DFT results

tetragonal barium copper oxide (BaCu2O2) (I4_1/amd, #141), neutral O vacancy (VO), under oxygen-rich conditions
functional: r²SCAN
defect formation energy: 4.19 eV

olivine-type Ca2SiSe4, neutral Se vacancy (VSe), under selenium-rich conditions
functional: r²SCAN
defect formation energy: 2.98 eV

rhombohedral calcium cadmium titanium oxide (CaCdTi2O6) (R3, #146), neutral O vacancy (VO), under oxygen-rich conditions
functional: r²SCAN
defect formation energy: 4.79 eV

monoclinic yttrium bismuth oxide (Y2Bi2O7) (P2_1, #4), neutral O vacancy (VO), under oxygen-rich conditions
functional: r²SCAN
defect formation energy: 0.84 eV

monoclinic Ca2Ga2GeO7 (P2_1, #4), neutral O vacancy (VO), under oxygen-rich conditions
functional: r2SCAN+rVV10
defect formation energy: 3.39 eV

tetragonal potassium strontium vanadium oxide (K2SrV4O12) (P4/nbm, #125), neutral vanadium vacancy (Vac_V), under vanadium-rich conditions
functional: r2SCAN+U
defect formation energy: 10.39 eV

hexagonal BaRh3Ga2 intermetallic (P6/mmm, #191), neutral Rh vacancy (VRh), under rhodium-rich conditions
functional: r²SCAN
defect formation energy: 1.37 eV

tetragonal Cu2MgGeTe4 (I-42m, #121), neutral Cu vacancy (VCu), under copper-rich conditions
functional: r²SCAN
defect formation energy: 0.28 eV

tetragonal Cu3BS4 (I-42m, #121), neutral Cu vacancy (VCu), under copper-rich conditions
functional: r²SCAN
defect formation energy: 1.58 eV

orthorhombic strontium silver germanide (Sr3Ag4Ge4) (Immm, #71), neutral Sr vacancy (VSr), under strontium-rich conditions
functional: r²SCAN
defect formation energy: 3.61 eV

monoclinic strontium ruthenium oxide (Sr4Ru4O11) (Pm, #6), neutral O vacancy (VO), under oxygen-rich conditions
functional: r²SCAN
defect formation energy: 1.80 eV

Zn2TaN3 (Cmc21), neutral Ta vacancy, Ta-rich
functional: r²SCAN
defect formation energy: 8.13 eV